decomposition of surface-bound Ta(C<sub>2</sub>H<sub>4</sub>)Cl<sub>4</sub> to surface-bound TaCl<sub>4</sub> and C<sub>2</sub>H<sub>4</sub> on aluminum-terminated Al<sub>3</sub>Ta(110) / rev-vdW-DF2 / Ta-C distance in the transition state (breaking bond) 2.54 Å / magnitude of the transition state's imaginary frequency (rigid slab) 164 cm-1 / net Bader charge on the adsorbate in the transition state -1.70 e / zero-point correction to the forward barrier 0.01 eV